DFT results

C8H20Cl4N2Pb (space group P2_1/c); r2SCAN+rVV10; electron effective mass: 0.63 electron masses
ErSCl (space group Pmmn); r2SCAN+rVV10; bulk modulus: 32 GPa
Sc3Ga4 (space group Immm); r²SCAN; mean Bader basin volume (Sc): 12.7 Å³; mean Bader basin volume (Ga): 23.1 Å³
Lu3NiRh2 (space group P4/mmm); r²SCAN; permittivity at 633 nm (ε1): -5.5; permittivity at 633 nm (ε2): 9.6
V2MnCoIr2Ga2 (space group P-4m2); r²SCAN; reflectance (450 nm): 53 %; reflectance (550 nm): 50 %; reflectance (633 nm): 47 %; reflectance (650 nm): 47 %
Nb2VRh (space group Ama2); r²SCAN; volume: 16 Å³ per atom
K(HF)2(AsF6) (space group C2/m); r²SCAN; energy above hull: 31 meV/atom; cohesive energy: 3.57 eV/atom; density: 2.71 g/cm³
Rb2CeSnTe4 (space group P2/m); r2SCAN+rVV10; site moments (Ce): 0.86 μB; site moments (Sn): 0.04 μB
BaLaAu10 (space group Pmmm); r²SCAN; quadrupole coupling size (La): 63.6 MHz; highest NQR line (La): 13.6 MHz
L10 PtCd; r²SCAN; mean interband ε2 from 800 to 2500 nm: 11
CuHgMn2O6 (space group C2/m); r2SCAN+U; volume: 14 Å³ per atom
Sc2RuSi2 (space group C2/m); r²SCAN; absorption of a small sphere in water (400 to 700 nm): 14 μm²/μm³; absorption of a small sphere in water (700 to 1350 nm): 5.4 μm²/μm³
MgTi2CrIr2Al2 (space group P-4m2); r²SCAN; field gradient Vzz (Al): -0.74 ×10²¹ V/m²; field gradient's asymmetry (Al): 0.83; quadrupole coupling size (Al): 2.64 MHz; highest NQR line (Al): 0.717 MHz
Cs2NaAlH6 (space group Fm-3m); r2SCAN + spin-orbit coupling; valence spin splitting: 0.00 meV; valence spin splitting coefficient α: 0.00 eV Å; conduction spin splitting: 0.00 meV; conduction spin splitting coefficient α: 0.00 eV Å
LiPuAsO (space group P4/nmm); r²SCAN; site moments (Pu): 3.87 μB; site moments (As): -0.18 μB; site moments (O): -0.06 μB
Mg4ZnIn3 (space group P4/mmm); r²SCAN; mean Bader basin volume (Mg): 7.8 Å³; mean Bader basin volume (Zn): 31.7 Å³; mean Bader basin volume (In): 36.1 Å³
SrNb2O6 (space group P-31m); r²SCAN; electron effective mass: 5.10 electron masses
La2Pt4AuSb3 (space group P-4m2), antimony-121 Mössbauer spectra; r²SCAN; mean isomer shift against InSb: 1.88 mm/s
NiRu4Ir4 (space group I4/mmm); r²SCAN; permittivity at 633 nm (ε1): -30; permittivity at 633 nm (ε2): 40
Cu3Al (space group I4/mmm); r²SCAN; resistivity times mean free path along worst axis: 7.56 ×10⁻¹⁶ Ω m²
C6H4F2 (space group P2_1/c); r2SCAN+rVV10; electron mass (at 6° from a): 1.8 m_e; electron mass (along b): 2.6 m_e; electron mass (at 6° from the normal to the ab plane): 13 m_e
Ba8Au2Ge (space group Cm); r²SCAN; nearest neighbours (Ba–Au): 3.24 Å; nearest neighbours (Ba–Ge): 3.30 Å
LuRu4B4 (space group I4_1/acd); r²SCAN; bulk modulus: 262 GPa
CaZn2(AsO4)2 (space group P-1); r²SCAN; elastic constant (C45): -2.8 GPa; elastic constant (C46): -2.4 GPa; elastic constant (C56): -10.8 GPa
Fe2Al5 (space group P6_3/mmc); r²SCAN; resistivity times mean free path along worst axis: 377 ×10⁻¹⁶ Ω m²
YAgZn4 (space group F-43m); r²SCAN; formation energy: -0.2 eV per atom
HoCd2 (space group P6/mmm); r²SCAN; nearest neighbours (Cd–Cd): 2.82 Å; nearest neighbours (Ho–Cd): 3.31 Å
CaSb2Te4 (space group R-3m); HSE; theoretical least direct gap: 0.87 eV; theoretical band gap with spin-orbit coupling: 0.51 eV; theoretical least direct gap with spin-orbit coupling: 0.51 eV
Ni5Pt6Sb (space group Immm); r²SCAN; states at the Fermi level per eV per atom of its element (Ni 3d): 1.11; states at the Fermi level per eV per atom of its element (Pt 5d): 0.47; states at the Fermi level per eV per atom of its element (Sb 5s): 0.096; states at the Fermi level per eV per atom of its element (Sb 5p): 0.22
Rb3TaO4 (space group Pnma); r²SCAN; nearest neighbours (Ta–O): 1.85 Å; nearest neighbours (Rb–O): 2.76 Å
K2HoScTe4 (space group P2/m); r2SCAN+rVV10; distance to the next valence band: 0.00 eV
Sm-type Gd; r²SCAN; elastic constant (C11): 79.8 GPa; elastic constant (C12): 25.7 GPa; elastic constant (C13): 15.1 GPa; elastic constant (C33): 73.9 GPa; elastic constant (C44): 20.3 GPa; elastic constant (C14): 3.4 GPa